Calculated properties

formula & space group & case & theory & remark & result & experiment \\
\hline
Ba₂HfVO₆ & P4/mmm, no. 123 & - & SevenNet-l3i5 (machine-learned potential) & - & volume 14.0 Å³/atom & - \\
Ba₂TiRuO₆ & Fm3̄m, no. 225 & input structure in space group I4/m & HSE06 & doubtful & largest spin moment on one atom 1.197 μB & - \\
ScCdInO₄ & R3m, no. 160 & - & HSE06 & - & computed band gap 2.69 eV & - \\
Ti₄PdPt₃Ge₄ & P4̄3m, no. 215 & - & PBEsol & doubtful & static dielectric constant 24.5 & - \\
cubic GeS & Fm3̄m, no. 225 & - & optB88-vdW & - & bulk modulus 62 GPa & GeS (alpha-SnS type, Pnma): bulk modulus 40.7 GPa \\
In2NP & P-3m1 & - & r2SCAN & - & density 6.794 g/cm³; mean distance to the nearest neighbour 2.498 Å; lattice constant a 3.436 Å; lattice constant c 6.565 Å; mean distance from the In site to its 3 nearest neighbours 2.413 Å & - \\
ThCr2Si2-type LaPd₂As₂ & - & (001)-plane biaxial strain: +4.5%, cell clamped out of plane & TPSS & - & density of states within about 0.2 eV of the Fermi level 0.360 states/eV per atom & - \\
Co₂FeAl & Cmcm, no. 63 & - & PBEsol & - & computed band gap 0.00 eV & - \\
MnFeCo3Ni3 & P-4m2 & at 12 GPa & PBEsol & - & density of states within about 0.2 eV of the Fermi level 1.155 states/eV per atom; spin polarisation near the Fermi level 12.72 %; largest spin moment on one atom 2.464 μB & - \\
ordered Hf₀.₅Zr₀.₅N & P4/mmm, no. 123 & - & PET-OMat-S (machine-learned potential) & - & volume 11.9 Å³/atom & - \\
BaSrHf2O6 & P4/mmm & +1.6% biaxial strain in the (110) plane, other dimensions held & PBE0@PBE & - & computed band gap 6.08 eV & - \\
HfVO₄ & Pc, no. 7 & ISPIN = 1 & PBEsol & - & energy relative to the ferromagnetic start 170.6 meV per V atom & - \\
spinel ZnFe₂O₄ & - & ferromagnetically ordered & PBE+U & doubtful & magnetic moment 1.43 μB/atom & - \\
Na₃BiSe₃ & P2₁3, no. 198 & external pressure of 0.5 GPa & PET-OMat-S+D3(BJ) (machine-learned potential) & - & volume 23.7 Å³/atom & - \\
Ba2RuTaO6 & P4/mmm & - & PBE & doubtful & density of states within about 0.2 eV of the Fermi level 0.286 states/eV per atom; spin polarisation near the Fermi level -37.86 % & - \\
K₂NaAlF₆ & Fm3̄m, no. 225 & (110) in-plane biaxial strain of +3% & PBEsol & - & lowest optical phonon at the zone centre (negative if imaginary) 22.36 cm⁻¹; mean electronic relative permittivity 1.991; long-wavelength refractive index (mean over directions) 1.411 & unstrained K2NaAlF6 (elpasolite, Fm-3m): refractive index 1.376 (at 589 nm) \\
B₅AlP₄As₂ & Cm, no. 8 & - & PBEsol & - & longitudinal speed of sound in a polycrystal 8.854 km/s; transverse speed of sound in a polycrystal 5.507 km/s; elastic Debye temperature 758.0 K & - \\
ordered WS₀.₂₅Se₁.₇₅ & P3m1, no. 156 & +3.6% [11̄00] uniaxial strain & GFN1-xTB (tight binding) & - & energy relative to the unstrained cell 12.35 meV/atom; uniaxial stress, positive in tension 5.680 GPa & - \\
InGa₅N₆ & P31m, no. 157 & (101̄0) in-plane biaxial strain of +1% & HSE06@PBE & - & computed smallest direct gap 2.428 eV & - \\
Ca₂TiSnO₆ & P4/mmm, no. 123 & - & MACE-MPA-0 (machine-learned potential) & - & volume 12.6 Å³/atom & - \\
In2GaAsSb2 & P3m1 & +1% uniaxial strain along [1-100] & PET-OMat-S (machine-learned potential) & - & volume 32.2 Å³/atom & - \\
AgH4SbO4 & P2/m & - & PBE+D3(BJ) & - & mean distance from the Sb site to its 6 nearest neighbours 2.322 Å & - \\
GaAlNP & P3m1, no. 156 & - & SevenNet-l3i5 (machine-learned potential) & - & formation energy -0.44 eV/atom & - \\
zinc-blende GaN & F-43m & +3% biaxial strain in the (110) plane, other dimensions held & PET-OMAD-S (machine-learned potential) & - & energy relative to the unstrained cell 26.20 meV/atom; mean in-plane stress, positive in tension 11.53 GPa & - \\